We ran RPBE//rev-vdW-DF2 on the CHC_ads → CH_ads + C_ads step on Si-terminated TiSi2(111) with the C54 structure (remark: not checked against measurements; the surface itself rearranges) and found that its ΔEr (each adsorbed species calculated separately) is -0.24 eV.
We ran RPBE//rev-vdW-DF2 on the reaction Mo((CH3)3CN)2(N(CH3)2)2* → Mo((CH3)3CN)2(CH3NCH2)(N(CH3)2)* + H* on Si-terminated Mo3Si(110) and found that its transition-state energy relative to the gas-phase reactant is 1.09 eV.
We ran a collision-limit estimate on CCSD(T)//PBE0-D3(BJ) with Lindemann falloff on the gas-phase reaction SiBr2Cl2 → SiBr2Cl + Cl (remark: not checked against measurements) and found that its log10 of an upper bound on the rate constant in s⁻¹ at 300 °C, in 100 Pa of N2 is -23.3.
When t-Hf0.5Zr0.5O2:Ba (P42/nmc) with 3.12% Ba on the cation sublattice and 1.56% charge-compensating V_O on the O sublattice (clamped to the polar phase's (111) plane at +2% biaxial strain, in its own lowest orientation, one quasi-random Zr16Hf15BaO63 cell) is calculated with r²SCAN (remark: not checked against measurements; the tetragonal cell is distorted, and is tetragonal only on average), the min(apc, bpc, cpc) is 5.150 Å, the bpc (apc ≤ bpc ≤ cpc) is 5.178 Å and the maximum pseudocubic lattice parameter is 5.212 Å.
When the reaction Cl* + H* → HCl(g) (recombinative desorption) at two neighbouring rebonded atoms at a step's foot (Si-Cl and Si-H) on Si(001)-(2×1) with SB steps having rebonded edges and Cl passivation away from the reaction site (4.73 nm² cell) is calculated with r2SCAN+rVV10 (remark: not checked against measurements), the reaction energy ΔEr to the isolated products is 3.15 eV, the reaction energy ΔE before by-product desorption, products adsorbed is 2.92 eV and the desorption energy of the gaseous product is 0.22 eV.
When a Cr dopant on a Zn site (Cr_Zn) in ZnTe is calculated with HSE (remark: a charge may not be stable; this method missed its lab check), the most positive stable charge state is 1 e.
When rock-salt Al0.75Sc0.25N doped with 2.08 at.% La (cation basis) (stress-free, one quasi-random Al35Sc12LaN48 cell) is calculated with HSE06 on r2SCAN+rVV10 geometries (remark: not checked against measurements), the VBO vs. wurtzite phase, anion-site alignment is 1.26 eV and the conduction-band offset relative to the wurtzite phase, aligned at the anions is -0.69 eV.
We ran r2SCAN on r2SCAN+rVV10 geometries on a Ga atom (bonded to 3 N) of gaseous tris(dimethylamido)gallium (Ga(NMe2)3) (isolated molecule) and found that its Bader charge on Ga in the ground state is 1.59 e and its final-state Bader charge of Ga, including the core-hole charge is 1.86 e.
We ran DFT-LDA on wurtzite Al0.75Sc0.25N with Zn on 2.08% of the cation sites and Si on 2.08% of the cation sites (stress-free, one quasi-random Al34Sc12SiZnN48 cell) and found that its longitudinal sound velocity v33^D is 9.08 km/s.
We ran RPBE + a Boltzmann size-effect model on LuIr3B2 (space group P6/mmm) ((11-20) top surface, current in that plane and perpendicular to [0001], single crystal with fully diffuse surfaces) (remark: not checked against measurements; its bulk resistivity comes from a calculation that missed its lab check; the phonons aren't converged; the lattice has imaginary phonons at 295 K in one or more functionals) and found that its resistivity at 295 K for a film thickness of 5 nm is 144 μΩ·cm, its resistivity at 295 K for a film thickness of 10 nm is 130 μΩ·cm and its resistivity at 295 K for a film thickness of 20 nm is 122 μΩ·cm.
We ran LAK on r2SCAN geometries on an O atom (bonded to 3 In and 1 Ga; 2.50 Å from the defect) at an O vacancy holding two H (charge +2; as one H on metal and a hydroxyl; the missing O was bonded to 4 In; nearest metals In at 2.1 Å, In at 2.2 Å, In at 2.3 Å, In at 2.6 Å and In at 3.6 Å) in a-In-Ga-O (cation ratio In:Ga = 2:1) (remark: such values missed their lab check; a learned potential made the glass) and found that its C_Q (e²qQ/h) of ¹⁷O is 2.38 MHz.
When the gas-phase reaction Ti(C5Me5)(OMe)3 + HF → Ti(C5Me5)F(OMe)2 + MeOH is calculated with PBE0-D3(BJ), the modulus of the imaginary harmonic frequency of the transition structure is 317 1/cm, the length of the F-H bond being cleaved at the first-order saddle point is 1.129 Å, the length of the Ti-O bond being cleaved at the first-order saddle point is 1.997 Å, the length of the incipient O-H bond at the first-order saddle point is 1.188 Å and the length of the incipient Ti-F bond at the first-order saddle point is 2.333 Å.